Simulation summary

LuB2C2 in P4/mbm by PBEsol, quasi-harmonic to first order => mean linear thermal expansivity at 300 K calculated with the PBEsol functional 6.7 ×10⁻⁶ K⁻¹, average linear thermal expansion coefficient from 300 to 1000 K calculated with PBEsol 8.3 ×10⁻⁶ K⁻¹, mode-averaged Grüneisen parameter at 300 K calculated with the PBEsol functional 1.29, thermal pressure coefficient αK_T at 300 K (PBEsol) 3.26 MPa/K
TbHg in Pm3̄m by PBEsol, quasi-harmonic to first order => mean linear thermal expansivity at 300 K calculated with the PBEsol functional 13.0 ×10⁻⁶ K⁻¹, average linear thermal expansion coefficient from 300 to 1000 K calculated with PBEsol 13.0 ×10⁻⁶ K⁻¹, mode-averaged Grüneisen parameter at 300 K calculated with the PBEsol functional 1.66, thermal pressure coefficient αK_T at 300 K (PBEsol) 2.84 MPa/K
Tb₂GeTe in R3̄m by PBEsol, quasi-harmonic to first order => mean linear thermal expansivity at 300 K calculated with the PBEsol functional 11.0 ×10⁻⁶ K⁻¹, average linear thermal expansion coefficient from 300 to 1000 K calculated with PBEsol 11.2 ×10⁻⁶ K⁻¹, mode-averaged Grüneisen parameter at 300 K calculated with the PBEsol functional 1.44, thermal pressure coefficient αK_T at 300 K (PBEsol) 2.19 MPa/K
TbCd₃ in P6₃/mmc by PBEsol, quasi-harmonic to first order => mean linear thermal expansivity at 300 K calculated with the PBEsol functional 18.0 ×10⁻⁶ K⁻¹, mode-averaged Grüneisen parameter at 300 K calculated with the PBEsol functional 1.96, thermal pressure coefficient αK_T at 300 K (PBEsol) 3.60 MPa/K